When an Mo atom inserted into amorphous Ta50Si20N30 (relaxed from the largest voids, site-averaged) is calculated with r2SCAN meta-GGA (remark: this method missed its lab check; a learned potential made the glass; the glass settled further at some sites; a lower path may be missing; an estimate, as the glass settled further at some sites; single hops understate the barrier to diffusion), the dissolution energy at the saddle point of the lowest-barrier hop, relative to bulk Mo is 2.24 eV.
When an extra Si atom in amorphous Ti37Al27C36 (relaxed from the largest voids, mean over sites) is calculated with PBEsol on r²SCAN geometries (remark: the same calculation in r2SCAN missed its lab check; a learned potential made the glass; an estimate, as the glass settled further at some sites; single hops understate the barrier to diffusion), the dissolution energy at the saddle point of the lowest-barrier hop, relative to bulk Si is 1.31 eV.